Calculated properties

CoAl (Pm-3m), P trapped at a vacancy of Co by r2SCAN (remark: not checked against measurements; run without spin, though r2SCAN would give the crystal moments; the small cell strains the interstitial, raising its energy) -> log₁₀ c_v for 50% P trapping at 100 °C (c_v in vacancies per host atom) -62.7, log₁₀ c_v for 50% P trapping at 400 °C (c_v in vacancies per host atom) -34.7, log₁₀ c_v for 50% P trapping at 800 °C (c_v in vacancies per host atom) -21.6
inward H diffusion at stepped Ru(10-15), the most weakly bound atom of an adsorbed layer of 9.9 H atoms/nm² (10 per cell), with the others left on the surface, from its most stable site up to 2.15 Å deep to that 2.15 to 4.3 Å deep by RPBE on rescaled rev-vdW-DF2 geometries (remark: not checked against measurements) -> energy barrier for the entire pathway, neglecting zero-point vibrational energy 0.63 eV
amorphous SiO2 with one OH group to six Si (modelled as Si36O75H6), reaction Si-OH + HBr → Si-Br + H2O of one molecule with one Si-OH bond, at one 1.61 Å bond picked as typical, with the attacked Si bonded to 4 O, and the leaving O to 1 H and 1 Si at an angle of 120° to the bond by r2SCAN+rVV10 (remark: not checked against measurements; the glass is a bond-switching model) -> insertion energy of the intact molecule from the gas phase to a site beside the bond in the empty glass 0.79 eV
Si(111), with one H on each top Si atom, etch step (*Si)3Si• + IF5(g) → (*Si)3SiF + IF4(g) (the dangling bond taking F from IF5), 1.15 nm² cell by rev-vdW-DF2//r2SCAN+rVV10 (remark: r2SCAN+rVV10 missed its lab check on barriers; semilocal DFT tends to lower or remove radicals' barriers) -> activation energy from the adsorbed state 0.15 eV, ΔE_TS vs. isolated reactants -0.39 eV
reaction SiH2N(C(CH3)(NCH3))(CH3)* → SiHN(C(CH3)(NCH3))(CH3)* + H* on Ni/Si-terminated NiSi(010) (axes b < a < c) by RPBE//rev-vdW-DF2 (remark: not checked against measurements) -> reaction energy with each species adsorbed separately -0.28 eV
C-type yttrium oxide, Si incorporated on the Y sublattice, on the Y site with 6 O neighbours at a mean 2.28 Å, net spin 1 μB at charge +2 and 0 μB at charge +1 by DD-r2SCAN -> configuration coordinate displacement ΔQ for the +2/+1 transition 2.83 amu^½ Å, largest atomic displacement between the +2 and +1 charge states 0.16 angstrom
zinc-blende ZnSe (F-43m), N on Se's site next to interstitial H, charge 0, atom: Se with 4 Zn at 2.37 to 2.49 Å, 3.5 Å from the defect by HSE06 ΔSCF on r2SCAN geometries (remark: such values missed their lab check, which had only other elements) -> change in selenium 3d binding energy from its perfect-crystal value 0.23 eV
WCl5 on anatase TiO2(101) with a fluorinated surface of 5.2 terminal F and 5.2 bridging F per nm², coverage 0.86 per nm², intact by rev-vdW-DF2//r2SCAN+rVV10 (remark: not checked against measurements; the gap nearly closes, so it's sensitive to the cell and method) -> adsorption energy E_ads (negative = exothermic) -1.02 eV